formula & space group & theory & orbital moment m$_{L}$ of the most magnetic atom calculated with r²SCAN [μB] \\
\hline
CuCoCr$_{3}$Te$_{6}$ & P312, no. 149 & r2SCAN with spin-orbit coupling in second variation & 0.001 \\
Mn$_{7}$OsIr$_{2}$Ga$_{2}$ & P-4m2, no. 115 & r2SCAN with spin-orbit coupling in second variation & 0.038 \\